[HSE] Si, Co–Zn defect pair (Co_{i}–Zn_{Si}), charge -1, spin 1, about C3v symmetry, nucleus: Si with 3 Si at 2.34 Å, 1 Zn at 2.43 Å and 1 Co at 2.65 Å, 2.65 Å from the atom with the most spin, mean of 3 alike (remark: the isotropic part lacks core polarization): principal ²⁹Si hyperfine value (smallest in size) = -19.0 MHz, principal ²⁹Si hyperfine value (middle in size) = -19.4 MHz, principal ²⁹Si hyperfine value (largest in size) = -22.3 MHz
[HSE] 4H-SiC, Ti–P defect pair (TiSi–PC), 4H polytype, charge 0, spin 1/2, on the quasi-cubic site of C and the quasi-cubic site of Si, about Cs symmetry, nucleus: Si with 4 C at 1.84 to 1.94 Å, 2.69 Å from the atom with the most spin, mean of 2 alike (remark: not fully relaxed; the isotropic part lacks core polarization): principal ²⁹Si hyperfine value (smallest in size) = -16.8 MHz, principal ²⁹Si hyperfine value (middle in size) = -17.9 MHz, principal ²⁹Si hyperfine value (largest in size) = -20.0 MHz